Simulation summary

Ti6C2N (space group P42/mnm); r2SCAN meta-GGA; electron-phonon resistivity at 300 K: 28.0 μΩ-cm